Computed values

* Mg₂Cd₂S₃Se (space group R3m, no. 160): DFT (PBEsol) static permittivity 8.2
* KLaSi2O6 (space group Fm-3m): r2SCAN+D3(BJ) static permittivity 22.0
* zinc titanium oxide (Zn₆TiO₈) (space group Fm3̄m, no. 225): DFT (r2SCAN) static permittivity 25.6
* calcium thorium sulfide (Ca₂ThS₄) (space group Cmmm, no. 65), -4.5% uniaxial strain along [001], other dimensions held: r2SCAN+D3(BJ)-ATM static permittivity 10.6
* calcium titanium fluoride (CaTiF₆) (space group C2/m, no. 12): DFT (PBEsol) static permittivity 6.5
* cesium gold arsenide (Cs₂AuAs) (space group Cmcm, no. 63), -0.75% biaxial strain in the (001) plane: DFT (PBEsol) (remark: doubtful) static permittivity 14.6
* cesium rubidium bismuth fluoride (CsRb₂BiF₆) (space group R3, no. 146), -1% biaxial strain in the (0001) plane: DFT (PBEsol) static permittivity 6.7
* rubidium palladium selenide (Rb₂PdSe₂) (space group Immm, no. 71), on the lattice of Cs2PdSe2: DFT (r2SCAN) static permittivity 11.2
* Zn2TiGeO6 (space group R3): DFT (PBEsol) static permittivity 31.1
* rubidium palladium oxide (Rb₂PdO₂) (space group Immm, no. 71): DFT (PBEsol) static permittivity 10.0
* ilmenite SnCdO₃ (space group R3̄, no. 148), +1.5% uniaxial strain along [11-20], other dimensions held: DFT (r2SCAN) static permittivity 12.1
* LiNaK₂SSe (space group Pmm2, no. 25), -0.5% biaxial strain in the (100) plane: DFT (PBEsol) static permittivity 10.0